- Hf2Fe3Sn (space group P6_3/mmc), neutral tin-on-hafnium antisite defect (Sn_Hf), pure-element reservoirs, 36-atom supercell: PBEsol defect formation energy 1.2 eV
- Tl2HgSe2 (space group P2_1/c), neutral selenium-on-mercury antisite defect (Se_Hg), pure-element reservoirs, 30-atom supercell: r²SCAN defect formation energy 1.5 eV
- Ba2Zn4InGe3 (space group P-4m2), neutral germanium monovacancy (V_Ge) (4-fold site), pure-element reservoirs, 30-atom supercell: r2SCAN+SOC (remark: doubtful: it includes the strain energy of another functional's geometry) defect formation energy 0.9 eV
- CsRbAg2HfSe4 (space group P2), neutral Rb vacancy, 36-atom cell, from the pure elements: HSE06 (remark: doubtful: it includes the strain energy of another functional's geometry) defect formation energy 3.4 eV
- SrCrNiP2 (space group I-4m2), neutral C interstitial, 25-atom cell, from the pure elements: LDA (remark: doubtful: it includes the strain energy of another functional's geometry) defect formation energy 1.1 eV
- MgY2Pd3Al4 (space group P-4m2), neutral Al vacancy (site 3 of 3), 30-atom cell, from the pure elements: WC (remark: doubtful: it includes the strain energy of another functional's geometry) defect formation energy 0.6 eV
- Ag3In2GaSe6 (space group C2), neutral In-on-Ag antisite (site 1 of 4), 24-atom cell, from the pure elements: r²SCAN defect formation energy 0.8 eV
- ordered MoS0.25Se1.25Te0.5 (space group P3m1), neutral tellurium monovacancy (V_Te) (site 2 of 2), pure-element reservoirs, 36-atom supercell: MACE-MPA-0+D3(BJ) (machine-learned potential) defect formation energy 1.7 eV
- Mg2AlBiO6 (space group R3), neutral Mg vacancy (site 2 of 2), 40-atom cell, from the pure elements: r²SCAN defect formation energy 9.4 eV
- ZrTi6VN4 (space group Amm2), neutral Ti vacancy (site 2 of 3), 24-atom cell, from the pure elements: SevenNet-l3i5 (machine-learned potential) defect formation energy 3.2 eV
- Nb2WReSe8 (space group Pmm2), neutral rhenium-on-niobium antisite defect (Re_Nb) (site 2 of 2), pure-element reservoirs, 24-atom supercell: r²SCAN (remark: doubtful: it includes the strain energy of another functional's geometry) defect formation energy 1.1 eV
- CaPd6Cu6 (space group C2/m), neutral copper monovacancy (V_Cu) (site 1 of 2), pure-element reservoirs, 26-atom supercell: MACE-MPA-0 (machine-learned potential) defect formation energy 1.2 eV
- K4H3F (space group Pm-3m), neutral H vacancy, 32-atom cell, from the pure elements: SevenNet-l3i5 (machine-learned potential) defect formation energy 0.3 eV
- HgZn2STe2 (space group P3m1), neutral tellurium monovacancy (V_Te) (next to 3 Hg and 1 Zn), pure-element reservoirs, 24-atom supercell: r2SCAN+D3(BJ)-ATM+SOC (remark: doubtful: it includes the strain energy of another functional's geometry) defect formation energy 1.3 eV
- Ta2O5 (space group Cmcm), neutral oxygen monovacancy (V_O) (site 2 of 3), 42-atom cell, O-rich growth conditions: PBEsol defect formation energy 5.3 eV
- ordered In0.25Ga0.75N (space group P-4m2), neutral gallium-on-indium antisite defect (Ga_In), pure-element reservoirs, 32-atom supercell: HSE06 (remark: doubtful: it includes the strain energy of another functional's geometry) defect formation energy -1.3 eV
- CsSnFBr2 (space group P-1), neutral cesium monovacancy (V_Cs), pure-element reservoirs, 30-atom supercell: PBEsol (remark: doubtful: it relaxed to a cell whose proportions differ from the given one's by over 8%) defect formation energy 4.2 eV
- La4PtZn3 (space group P4/mmm), neutral La-on-Zn antisite (14-fold site), 32-atom cell, from the pure elements: PBEsol defect formation energy 1.0 eV
- KMnF4 (space group P21/c), neutral O interstitial, 24-atom cell, from the pure elements: r2SCAN+rVV10 (remark: doubtful: it includes the strain energy of another functional's geometry) defect formation energy 2.4 eV
- SrClBr (space group P4/nmm), neutral Br interstitial, 24-atom cell, from the pure elements: PBEsol+D3(BJ) (remark: doubtful: it includes the strain energy of another functional's geometry) defect formation energy 0.8 eV
- BeV2O6 (space group C2), neutral V interstitial, 36-atom cell, from the pure elements: PBEsol defect formation energy -1.9 eV
- W3Ge (space group Pm-3n), neutral hydrogen interstitial (H_i), 32-atom cell, W-rich growth conditions: r²SCAN defect formation energy 1.4 eV
- Ca2Cu4ZnGe3 (space group P-4m2), neutral zinc-on-copper antisite defect (Zn_Cu) (site 2 of 3), pure-element reservoirs, 30-atom supercell: r²SCAN (remark: doubtful: it includes the strain energy of another functional's geometry) defect formation energy -0.1 eV
- Ca2Ni3P4 (space group P-4m2), neutral nickel-on-phosphorus antisite defect (Ni_P) (5-fold site), pure-element reservoirs, 36-atom supercell: HSE06 (remark: doubtful: it includes the strain energy of another functional's geometry) defect formation energy 2.4 eV